Crystal, Symmetry, Case, Theory, Remark, Result
t-phase Hf0.5Zr0.5O2 (space group P42/nmc) with 6.25 cation% La and 6.25 cation% Ta, -, "Hf14Zr14La2Ta2O64 SQS supercell, one configuration, matched to the polar phase's (001) plane at +2% biaxial strain, own lowest-energy orientation", r2SCAN+rVV10, "not checked against measurements; the tetragonal cell is distorted, and is tetragonal only on average", mean high-frequency relative permittivity 4.68
reaction Al(N(CH3)2)3* → Al(N(CH3)2)2* + N(CH3)2* on Al-terminated θ-CuAl2(001) precovered with 21.9 Cu per nm², -, lateral cell area: 1.83 nm², harmonic transition-state theory on optB88-vdW//rev-vdW-DF2, "the same calculation in rev-vdW-DF2 missed its lab check on clean surfaces' barriers; the layer has a lower arrangement that the search missed; the surface itself rearranges; the layer rearranges into a lower form than its reference; the layer is metastable; may be too fast, as any rise to the separated fragments isn't counted", log₁₀ of the surface reaction probability per collision from the gas phase at 300 °C 0.0
α-Al2O3, -, "Ga-O pair (Ga_Al–O_i), lowest-energy configuration for each charge state", r2SCAN, not checked against measurements, "V_rel (q = 0) 10.7 Å^3; slope of the defect formation energy versus biaxial strain in the (001) plane (tensile positive) for charge state 0 -315 meV/%; lowest slope of formation energy vs. tensile strain among defect orientations, uniaxial stress along [100], charge 0 -144 meV/%; strain derivative of the defect formation energy for uniaxial stress along [100] (tensile strain positive), charge state 0, maximum over defect orientations -71 meV/%"
wurtzite AlN, -, "Zr-vacancy pair (Zr_Al–V_N), charge -1, spin 1/2, about Cs symmetry, nucleus: Al with 4 N at 1.87 to 1.90 Å, 3.32 Å from the atom with the most spin, mean of 2 alike", r2SCAN on HSE06 geometries, the isotropic part lacks core polarization, ²⁷Al Fermi contact coupling A_iso 7.96 MHz; ²⁷Al dipolar hyperfine coupling b (A∥ = a_iso + 2b) 0.75 MHz
protonolysis reaction Al(CH3)ClI(g) + HI(g) → AlClI2(g) + CH4(g), -, -, PW6B95-D3(BJ)//ωB97X-D3(BJ), -, ΔrH(298 K) -133.9 kJ mol⁻¹
β-Ga2O3 (C2/m) with Mn on 8.33% of the Ga sites (3.2×10²¹ cm⁻³), -, "periodic array of neutral dopants, site beside 6 O, at the undoped r2SCAN lattice, site symmetry m, no spin-orbit coupling", HSE06 on r2SCAN geometries, "not checked against measurements; another form is close in energy, and other methods may prefer it", "calculated band-centre energy of the second-lowest majority-spin gap-state band, referenced to the VBM 4.04 eV; calculated E − EV at the bottom of the second-lowest majority-spin in-gap impurity band 3.85 eV; calculated maximum energy of the second-lowest majority-spin in-gap impurity band above the VBM 4.16 eV; filling of the second-lowest majority-spin impurity band in the gap 0.0 %; second-lowest majority-spin in-gap impurity-band weight on Mn 67 %; 2nd-lowest majority-spin in-gap IB weight on Mn's neighbors 25 %"
ordered inverse spinel Zn2SnO4, P4122, Fe dopant on a Sn site (Fe_Sn), DD-RSH-CAM, this charge state isn't settled, "r_min(Fe–O), charge state q = -1 1.96 Å; off-centre displacement of the Fe atom at charge -1 0.04 Å"
reaction Ru(dmpd)2* → Ru(dmpd)* + dmpd* on Ru(10-15) precovered with 5.9 O per nm², -, "1.69 nm² cell, dmpd: 2,4-dimethylpentadienyl", harmonic transition-state theory on RPBE//rev-vdW-DF2, "the layer rearranges into a higher form than its reference, and a lower one may exist; the search may have missed a lower arrangement of the layer; only an estimate, as no saddle converged; may be too fast, as any rise to the separated fragments isn't counted; DFT didn't follow the whole path; the reactant is unbound in this method, so this means little", decadic logarithm of the forward rate coefficient in s⁻¹ at 200 °C 13.0; decadic logarithm of the forward rate coefficient in s⁻¹ at 300 °C 13.1; decadic logarithm of the forward rate coefficient in s⁻¹ at 400 °C 13.1